Within r2SCAN+U, Li₇Cr₂O₆F₃ (C2/m) is found to have a volumetric mass density of 3.42 g/cm^3 and a decomposition energy ΔE_d (compound minus competing phases) of 14 meV per atom.

PbGeS₃ (P2₁) was studied in r2SCAN, of the electrons alone, at long wavelengths, where its n_max − n_min equals 0.237 and its refractive index n equals 2.624.

Th2Pd2Se (I4/mmm) was studied in r2SCAN+rVV10, where its magnetic moment equals 0.00 Bohr magnetons per atom.

Within GGA-PBEsol, LiBH₃ (C2/m) is found to have a magnetic moment of 0.00 Bohr magnetons per atom.

ThAsN (I4/mmm) (wavelength: 1064, thickness: 10) was studied in r²SCAN, where its b* value equals 44, its C* value in CIELAB colour space equals 44, its solar absorptivity of a planar surface equals 41 %, its T_vis (daylight, 10 nm thick film) equals 86 %, its photon-energy span of the hyperbolic band equals 2.10 eV and its reflectivity difference ΔR between polarisations at λ = 1064 nm equals 69 points.

Within r2SCAN, from the Fermi surface, LuNiAl4 (Cmcm) is found to have a mean plasma frequency of 4.49 eV.

Within r²SCAN, orthorhombic silver(I) sulfate (Fddd) is found to have a volumetric mass density of 5.40 g/cm^3 and a cohesive energy of 3.85 eV per atom. As measured, it has a density of 5.5 g/cm³.

Within optB86b-vdW, tantalum(IV) sulfide (R3̄m) is found to have a volumetric mass density of 6.88 g/cm^3, a decomposition energy ΔE_d (compound minus competing phases) of 28 meV per atom and a density of states at the Fermi energy of 0.49 per eV per atom. In experiments on TaS2 (hexagonal), the density is 6.86 g/cm³ (298 K).